Calculated properties

S vacancy near the interface of an amorphous HfO2 layer on a WS2 monolayer, 1.5 Å into the monolayer WS2 from interface 1, at a site bonded to 3 W | HSE06+D3(BJ) (remark: one site in one model; shallow levels aren't counted) | stable charge with the Fermi level at the VBM of monolayer WS2 0.00 e | stable charge with the Fermi level at the CBM of monolayer WS2 -1 e